Calculated properties

Crystal  Space group  Case  Method  Remark  Result  experiment
Ba5AuZn4  P4/mmm  -1.5% uniaxial strain along [100]  HSE06  -  theoretical bandgap energy 0.0 eV  -
Sc5 Si1 Te4  I4/m  -  PBEsol  -  density of electronic states g(E) within roughly 0.2 eV on either side of the Fermi level 0.594 states/eV per atom; VRH shear modulus G 37.79 GPa; polycrystalline Young's modulus (Hill) 95.99 GPa; C11 136.1 GPa; C12 41.44 GPa; C13 23.47 GPa  -
Au1 Bi1 Sn1  R-3m  -  HSE06  -  theoretical bandgap energy 0.0 eV  -
Co1 In2 Ir1  P4/mmm  -  PBEsol+DMFT  -  theoretical bandgap energy 0.0 eV  -
chalcopyrite zinc silicon arsenide  -  -3.6% biaxial strain in the (110) plane  r2SCAN  -  theoretical lowest direct band-gap energy E_dir 0.864 eV  unstrained ZnSiAs2 (I-42d): smallest direct gap 2.13 eV (300 K, A transition, electroreflectance)
Co2 Ge1 Mo1 Si2 Ti3  Imm2  -  PBEsol  -  theoretical bandgap energy 0.0 eV  -
Cd5 Pb3 S7 Te1  Cm  -  r2SCAN  -  formation energy -0.6 eV/atom  -
Ni2 Sn1 Y2  Immm  on the lattice of Y2Ni2Al  r2SCAN  -  density of electronic states g(E) within roughly 0.2 eV on either side of the Fermi level 0.692 states/eV per atom  -
Ag2 Cu1 F4  Cmce  -  r2SCAN  doubtful  CBM effective mass 0.52 m₀  -
Bi3 La6 P1 Se2  C2/m  -  HSE06  -  density of electronic states g(E) within roughly 0.4 eV on either side of the Fermi level 0.308 states/eV per atom  -
Mo1 Pt2 W1  P4/mmm  -  MS2  -  density of electronic states g(E) within roughly 0.2 eV on either side of the Fermi level 0.740 states/eV per atom; mean Fermi speed 4.546 10⁵ m/s  -
At1 Bi3 O4  P4/mmm  -  HSE06  -  onset energy of strong light absorption (abs. coeff. 10/μm) 3.327 eV; optical reflectance for 589 nm light 22.16 %; refractive index at a wavelength of 589 nm 2.778; extinction coefficient at 589 nm 0.035; refractive index at a wavelength of 193 nm 2.068; extinction coefficient at 193 nm 1.930  -